Simulation summary

Task: estimate the DFT (PBEsol) result for Pb$_{2}$TiNbO$_{6}$ (space group No. 123).
Answer: net magnetization 0.00 μB/atom

Task: estimate the DFT (LDA) result for Mg3CuO4 (space group P2/m).
Answer: net magnetization 0.00 μB/atom